Computed values

Task: estimate the DFT (r2SCAN) result for an O atom (bonded to 2 In and 1 Zn; 3.93 Å from the defect) at interstitial H (charge +1; as a hydroxyl; nearest metals Zn at 2.3 Å, Zn at 2.6 Å, In at 2.7 Å, Ga at 2.7 Å and Zn at 2.7 Å) in a-InGaZnO4 (cooling rate 270 K/ps) (remark: not checked against measurements; a learned potential made the glass; without the cell's charged background, about 0.2 eV higher per unit of positive charge; with the core hole its sign may differ).
Answer: ΔEB(O 1s, initial state) with respect to the pristine-film O average -0.40 eV and change in the atom's initial-state O 1s binding energy on introducing the defect 0.04 eV

Q: What does DFT (r2SCAN) give for an O atom (bonded to 4 In; 3.55 Å from the defect) at interstitial H (charge -1; as H on metal; nearest metals Ga at 1.6 Å, In at 2.3 Å, In at 3.0 Å, Ga at 3.4 Å and In at 3.5 Å) in amorphous In-Ga oxide (In:Ga = 3:1) (remark: not checked against measurements; a learned potential made the glass; usually not the lowest form at this charge; includes a lasting rearrangement of the glass; without the cell's charged background, about 0.2 eV higher per unit of positive charge; with the core hole its sign may differ)?
A: The ΔEB(O 1s, initial state) with respect to the pristine-film O average is 0.10 eV and the change in the atom's initial-state O 1s binding energy on introducing the defect is -0.14 eV.

Q: What does DFT (r2SCAN) give for an O atom (bonded to 3 Ga; 2.71 Å from the defect) at interstitial H (charge +1; as a hydroxyl; nearest metals Ga at 2.3 Å, In at 2.5 Å, In at 2.5 Å, Ga at 2.6 Å and Ga at 2.8 Å) in amorphous oxide with a metal composition of In:Ga:Zn = 1:4:1 (remark: not checked against measurements; a learned potential made the glass; without the cell's charged background, about 0.2 eV higher per unit of positive charge; with the core hole its sign may differ)?
A: The ΔEB(O 1s, initial state) with respect to the pristine-film O average is 0.51 eV and the change in the atom's initial-state O 1s binding energy on introducing the defect is 0.13 eV.

Task: estimate the DFT (r2SCAN) result for an O atom (bonded to 2 In and 2 Zn; 3.37 Å from the defect) at an O vacancy holding two H (charge 0; as two H on metals; the missing O was bonded to 4 In; nearest metals In at 2.2 Å, In at 2.3 Å, In at 2.4 Å, In at 2.8 Å and Zn at 3.0 Å) in amorphous oxide with a metal composition of In:Ga:Zn = 2:1:3 (remark: not checked against measurements; a learned potential made the glass; with the core hole its sign may differ).
Answer: ΔEB(O 1s, initial state) with respect to the pristine-film O average -0.01 eV and change in the atom's initial-state O 1s binding energy on introducing the defect 0.19 eV

Q: What does DFT (r2SCAN) give for an O atom (bonded to 3 Ga and 1 Zn; 3.14 Å from the defect) at an O vacancy holding one H (charge -1; as H on metal; the missing O was bonded to 2 Ga and 1 Zn; nearest metals Ga at 1.2 Å, Ga at 1.7 Å, Zn at 2.7 Å, Ga at 3.5 Å and Zn at 3.6 Å) in amorphous oxide of Ga and Zn in the atomic ratio 1:1 (remark: not checked against measurements; a learned potential made the glass; metals trap two of the electrons; without the cell's charged background, about 0.2 eV higher per unit of positive charge; with the core hole its sign may differ)?
A: The ΔEB(O 1s, initial state) with respect to the pristine-film O average is 1.09 eV and the change in the atom's initial-state O 1s binding energy on introducing the defect is -0.16 eV.

Task: estimate the DFT (r2SCAN) result for an O atom (bonded to 1 In and 2 Ga; 3.94 Å from the defect) at an O vacancy holding one H (charge -1; as H on metal; the missing O was bonded to 1 In, 1 Ga and 1 Zn; nearest metals Zn at 1.7 Å, Ga at 1.9 Å, In at 2.6 Å, Ga at 3.0 Å and Ga at 3.4 Å) in amorphous oxide with a metal composition of In:Ga:Zn = 1:2:1 (remark: not checked against measurements; a learned potential made the glass; it may ionize in a larger cell; metals trap two of the electrons, and in HSE06 such forms are almost never as stable as charge +1; without the cell's charged background, about 0.2 eV higher per unit of positive charge; with the core hole its sign may differ).
Answer: ΔEB(O 1s, initial state) with respect to the pristine-film O average -0.25 eV and change in the atom's initial-state O 1s binding energy on introducing the defect -0.12 eV

Task: estimate the DFT (r2SCAN) result for an O atom (bonded to 1 In and 2 Ga; 3.41 Å from the defect) at an O vacancy (charge 0; the missing O was bonded to 1 In and 2 Ga; nearest metals Ga at 1.5 Å, Ga at 1.7 Å, In at 2.2 Å, Ga at 3.5 Å and Ga at 3.6 Å) in amorphous oxide of In and Ga in the atomic ratio 1:5 (remark: not checked against measurements; a learned potential made the glass; with the core hole its sign may differ).
Answer: ΔEB(O 1s, initial state) with respect to the pristine-film O average -0.37 eV and change in the atom's initial-state O 1s binding energy on introducing the defect -0.09 eV

Q: What does DFT (r2SCAN) give for an O atom (bonded to 2 In and 2 Zn; 3.46 Å from the defect) at interstitial H (charge +1; as a hydroxyl; nearest metals Zn at 2.3 Å, Zn at 2.4 Å, Zn at 2.6 Å, Zn at 2.6 Å and Zn at 2.6 Å) in amorphous In-Zn oxide (In:Zn = 1:2) (remark: not checked against measurements; a learned potential made the glass; without the cell's charged background, about 0.2 eV higher per unit of positive charge; with the core hole its sign may differ)?
A: The ΔEB(O 1s, initial state) with respect to the pristine-film O average is 0.05 eV and the change in the atom's initial-state O 1s binding energy on introducing the defect is 0.01 eV.

Task: estimate the DFT (r2SCAN) result for an O atom (bonded to 2 Ga and 1 Zn; 1.60 Å from the defect) at interstitial H (charge +1; as a hydroxyl; nearest metals Ga at 2.4 Å, Ga at 2.5 Å, Ga at 2.5 Å, Zn at 3.0 Å and Ga at 3.1 Å) in amorphous Ga-Zn oxide (Ga:Zn = 5:1) (remark: not checked against measurements; a learned potential made the glass; without the cell's charged background, about 0.2 eV higher per unit of positive charge; with the core hole its sign may differ).
Answer: ΔEB(O 1s, initial state) with respect to the pristine-film O average 0.58 eV and change in the atom's initial-state O 1s binding energy on introducing the defect 0.58 eV

Q: What does DFT (r2SCAN) give for an O atom (bonded to 4 In; 3.21 Å from the defect) at two interstitial H from a split H2 (charge 0; as one H on metal and a hydroxyl; the metals nearest to either H are Zn at 1.7 Å, In at 2.1 Å, In at 2.6 Å, In at 2.8 Å and In at 2.9 Å) in amorphous oxide of In and Zn in the atomic ratio 2:1 (remark: not checked against measurements; a learned potential made the glass; with the core hole its sign may differ)?
A: The ΔEB(O 1s, initial state) with respect to the pristine-film O average is 0.25 eV and the change in the atom's initial-state O 1s binding energy on introducing the defect is 0.27 eV.

Task: estimate the DFT (r2SCAN) result for an O atom (bonded to 2 Ga and 1 Zn; 3.75 Å from the defect) at an O vacancy holding one H (charge +1; as H on metal; the missing O was bonded to 1 In and 2 Zn; nearest metals Zn at 1.9 Å, Zn at 1.9 Å, In at 2.8 Å, Ga at 3.2 Å and Ga at 3.4 Å) in amorphous oxide with a metal composition of In:Ga:Zn = 1:1:2 (remark: not checked against measurements; a learned potential made the glass; without the cell's charged background, about 0.2 eV higher per unit of positive charge; with the core hole its sign may differ).
Answer: ΔEB(O 1s, initial state) with respect to the pristine-film O average 0.15 eV and change in the atom's initial-state O 1s binding energy on introducing the defect -0.08 eV

Task: estimate the DFT (r2SCAN) result for an O atom (bonded to 2 In and 1 Ga; 3.83 Å from the defect) at an O vacancy holding one H (charge -1; as H on metal; the missing O was bonded to 1 In and 2 Ga; nearest metals Ga at 1.6 Å, In at 1.7 Å, Ga at 2.1 Å, In at 3.5 Å and In at 3.6 Å) in amorphous oxide with a metal composition of In:Ga:Zn = 4:1:1 (remark: not checked against measurements; a learned potential made the glass; it may ionize in a larger cell; metals trap two of the electrons, and in HSE06 such forms are almost never as stable as charge +1; without the cell's charged background, about 0.2 eV higher per unit of positive charge; with the core hole its sign may differ).
Answer: ΔEB(O 1s, initial state) with respect to the pristine-film O average -0.51 eV and change in the atom's initial-state O 1s binding energy on introducing the defect -0.18 eV

Q: What does DFT (r2SCAN) give for an O vacancy holding one H (charge +1) in amorphous oxide of In and Zn in the atomic ratio 1:3 (remark: not checked against measurements; a learned potential made the glass; without the cell's charged background, about 0.2 eV higher per unit of positive charge; with the core hole its sign may differ; some sites aren't minima in HSE06; some sites include a lasting rearrangement of the glass)?
A: The average over 21 defect sites of the mean initial-state O 1s core-level binding-energy shift of O atoms within 4 Å of the defect, relative to the same atoms without the defect is 0.11 eV, the initial-state O 1s binding energy shift (averaged over O atoms within 4 Å of the defect, relative to the same atoms in the defect-free structure, minimum of 21 sites) is 0.03 eV and the defect-induced change in the average initial-state 1s binding energy of the same oxygen atoms within 4 Å of the defect (maximum across 21 sites) is 0.21 eV.

Q: What does DFT (r2SCAN) give for an O atom (bonded to 3 Ga; 3.37 Å from the defect) at an O vacancy holding one H (charge -1; as H on metal; the missing O was bonded to 3 Ga; nearest metals Ga at 1.7 Å, Ga at 1.7 Å, Ga at 2.0 Å, Ga at 3.3 Å and Ga at 3.3 Å) in amorphous-phase Ga2O3 (remark: not checked against measurements; a learned potential made the glass; metals trap two of the electrons; without the cell's charged background, about 0.2 eV higher per unit of positive charge; with the core hole its sign may differ)?
A: The ΔEB(O 1s, initial state) with respect to the pristine-film O average is 0.18 eV and the change in the atom's initial-state O 1s binding energy on introducing the defect is -0.01 eV.

Task: estimate the DFT (r2SCAN) result for an O atom (bonded to 1 In, 2 Ga and 1 Zn; 2.90 Å from the defect) at interstitial H (charge -1; as H on metal; nearest metals In at 1.8 Å, In at 2.1 Å, Ga at 2.7 Å, Ga at 2.8 Å and In at 3.2 Å) in amorphous In-Ga-Zn oxide (In:Ga:Zn = 2:3:1) (remark: not checked against measurements; a learned potential made the glass; the structure isn't a minimum in HSE06; usually not the lowest form at this charge; includes a lasting rearrangement of the glass; without the cell's charged background, about 0.2 eV higher per unit of positive charge; with the core hole its sign may differ).
Answer: ΔEB(O 1s, initial state) with respect to the pristine-film O average 0.66 eV and change in the atom's initial-state O 1s binding energy on introducing the defect -0.01 eV

Q: What does DFT (r2SCAN) give for an O atom (bonded to 1 In and 2 Ga; 2.91 Å from the defect) at an O vacancy with one H 3.4 Å away (charge +1; as H on metal; the missing O was bonded to 1 In and 3 Ga; the metals nearest to the vacant site are Ga at 1.8 Å, Ga at 2.0 Å, Ga at 2.2 Å, In at 2.7 Å and Ga at 3.3 Å) in amorphous oxide of In and Ga in the atomic ratio 1:2 (remark: not checked against measurements; a learned potential made the glass; without the cell's charged background, about 0.2 eV higher per unit of positive charge; with the core hole its sign may differ)?
A: The ΔEB(O 1s, initial state) with respect to the pristine-film O average is 0.08 eV and the change in the atom's initial-state O 1s binding energy on introducing the defect is 0.38 eV.

Q: What does DFT (r2SCAN) give for an O atom (bonded to 1 In and 2 Ga; 2.86 Å from the defect) at an O vacancy with one H 3.0 Å away (charge -1; as H on metal; the missing O was bonded to 1 In and 2 Zn; the metals nearest to the vacant site are In at 1.5 Å, Zn at 1.7 Å, Zn at 2.6 Å, Ga at 3.1 Å and Zn at 3.1 Å) in amorphous oxide with a metal composition of In:Ga:Zn = 1:1:4 (remark: not checked against measurements; a learned potential made the glass; metals trap two of the electrons, and in HSE06 such forms are almost never as stable as charge +1; without the cell's charged background, about 0.2 eV higher per unit of positive charge; with the core hole its sign may differ)?
A: The ΔEB(O 1s, initial state) with respect to the pristine-film O average is -0.06 eV and the change in the atom's initial-state O 1s binding energy on introducing the defect is 0.05 eV.

Task: estimate the DFT (r2SCAN) result for an O atom (bonded to 3 In; 3.40 Å from the defect) at an O vacancy with one H 3.3 Å away (charge -1; as H on metal; the missing O was bonded to 3 In; the metals nearest to the vacant site are In at 1.4 Å, In at 1.9 Å, In at 2.3 Å, In at 3.1 Å and In at 3.8 Å) in amorphous In2O3 (remark: not checked against measurements; a learned potential made the glass; metals trap two of the electrons, and in HSE06 such forms are almost never as stable as charge +1; without the cell's charged background, about 0.2 eV higher per unit of positive charge; with the core hole its sign may differ).
Answer: ΔEB(O 1s, initial state) with respect to the pristine-film O average -0.19 eV and change in the atom's initial-state O 1s binding energy on introducing the defect -0.09 eV

Q: What does DFT (r2SCAN) give for an O atom (bonded to 1 Ga and 2 Zn; 3.76 Å from the defect) at an O vacancy holding one H (charge +1; as H on metal; the missing O was bonded to 1 Ga and 2 Zn; nearest metals Ga at 1.7 Å, Zn at 1.9 Å, Zn at 3.3 Å, Zn at 3.3 Å and Ga at 3.3 Å) in amorphous oxide of Ga and Zn in the atomic ratio 1:2 (remark: not checked against measurements; a learned potential made the glass; without the cell's charged background, about 0.2 eV higher per unit of positive charge; with the core hole its sign may differ)?
A: The ΔEB(O 1s, initial state) with respect to the pristine-film O average is -0.04 eV and the change in the atom's initial-state O 1s binding energy on introducing the defect is -0.13 eV.

Task: estimate the DFT (r2SCAN) result for an O atom (bonded to 1 In and 2 Zn; 3.46 Å from the defect) at an O vacancy with one H 2.5 Å away (charge -1; as H on metal; the missing O was bonded to 3 In; the metals nearest to the vacant site are In at 1.9 Å, In at 2.2 Å, In at 2.4 Å, In at 2.5 Å and Ga at 3.6 Å) in amorphous oxide with a metal composition of In:Ga:Zn = 5:1:6 (remark: not checked against measurements; a learned potential made the glass; it may ionize in a larger cell; metals trap two of the electrons, and in HSE06 such forms are almost never as stable as charge +1; includes a lasting rearrangement of the glass; without the cell's charged background, about 0.2 eV higher per unit of positive charge; with the core hole its sign may differ).
Answer: ΔEB(O 1s, initial state) with respect to the pristine-film O average -0.21 eV and change in the atom's initial-state O 1s binding energy on introducing the defect 0.17 eV

Q: What does DFT (r2SCAN) give for an O atom (bonded to 1 In, 1 Ga and 2 Zn; 3.07 Å from the defect) at interstitial H (charge -1; as a hydroxyl; nearest metals Zn at 2.5 Å, In at 2.7 Å, In at 2.8 Å, In at 3.0 Å and Zn at 3.1 Å) in amorphous oxide with a metal composition of In:Ga:Zn = 2:1:2 (remark: not checked against measurements; a learned potential made the glass; metals trap two of the electrons, and in HSE06 such forms are almost never as stable as charge +1; includes a lasting rearrangement of the glass; without the cell's charged background, about 0.2 eV higher per unit of positive charge; with the core hole its sign may differ)?
A: The ΔEB(O 1s, initial state) with respect to the pristine-film O average is 0.04 eV and the change in the atom's initial-state O 1s binding energy on introducing the defect is -0.43 eV.

Q: What does DFT (r2SCAN) give for an O atom (bonded to 4 In; 3.19 Å from the defect) at an O vacancy (charge 0; the missing O was bonded to 4 In; nearest metals In at 1.4 Å, In at 2.1 Å, In at 2.2 Å, In at 2.5 Å and In at 3.8 Å) in amorphous oxide with a metal composition of In:Ga:Zn = 10:1:1 (remark: not checked against measurements; a learned potential made the glass; it may ionize in a larger cell; with the core hole its sign may differ)?
A: The ΔEB(O 1s, initial state) with respect to the pristine-film O average is 0.03 eV and the change in the atom's initial-state O 1s binding energy on introducing the defect is -0.01 eV.

Task: estimate the DFT (r2SCAN) result for an O atom (bonded to 2 In and 1 Ga; to 3 In and 1 Ga without the defect; 3.60 Å from the defect) at interstitial H (charge -1; as a hydroxyl; nearest metals In at 2.5 Å, Ga at 2.6 Å, In at 2.6 Å, In at 2.7 Å and In at 3.3 Å) in amorphous oxide of In and Ga in the atomic ratio 2:1 (remark: not checked against measurements; a learned potential made the glass; metals trap two of the electrons, and in HSE06 such forms are almost never as stable as charge +1; without the cell's charged background, about 0.2 eV higher per unit of positive charge; with the core hole its sign may differ).
Answer: ΔEB(O 1s, initial state) with respect to the pristine-film O average 0.18 eV and change in the atom's initial-state O 1s binding energy on introducing the defect -0.31 eV

Q: What does DFT (r2SCAN) give for an O atom (bonded to 1 In and 3 Zn; 3.17 Å from the defect) at an O vacancy (charge +2; the missing O was bonded to 1 In and 2 Zn; nearest metals Zn at 2.0 Å, Zn at 2.1 Å, In at 2.2 Å, Zn at 3.4 Å and Zn at 3.6 Å) in amorphous oxide of In and Zn in the atomic ratio 1:1 (remark: not checked against measurements; a learned potential made the glass; without the cell's charged background, about 0.2 eV higher per unit of positive charge; with the core hole its sign may differ)?
A: The ΔEB(O 1s, initial state) with respect to the pristine-film O average is 0.12 eV and the change in the atom's initial-state O 1s binding energy on introducing the defect is 0.13 eV.